| Formula | Space group | Case | Theory | Remark | Dipolar ⁹³Nb hyperfine coupling T (A∥ = A_iso + 2T) [MHz] |
|---|---|---|---|---|---|
| zinc-blende SiGe | F-43m | Nb on Si's site, an ordered alloy, charge 0, spin 1/2, about D2d symmetry, nucleus: Nb with 4 Ge at 2.54 Å, part of the defect and with the most spin | DD-PBE0 on HSE06 geometries | transition-metal guests' couplings missed their lab check; the orbital term is left out, and may be large | -64.6 |
| monoclinic ZrO2 | - | zirconium-site niobium (Nb(Zr)), charge -1, spin 1, about C1 symmetry, nucleus: Nb with 7 O at 2.11 to 2.28 Å, part of the defect and with the most spin | r2SCAN on HSE06 geometries | transition-metal guests' couplings missed their lab check; the orbital term is left out, and may be large; in a test radical the isotropic part was over 25% off the all-electron value | 22.4 |
| monoclinic HfO2 | - | complex of an interstitial fluorine atom and hafnium-site niobium (F(i)–Nb(Hf)), charge -1, spin 1/2, about C1 symmetry, nucleus: Nb with 7 O at 2.02 to 2.35 Å and 1 F at 2.50 Å, part of the defect and with the most spin | HSE06 | transition-metal guests' couplings missed their lab check; the orbital term is left out, and may be large | -93.8 |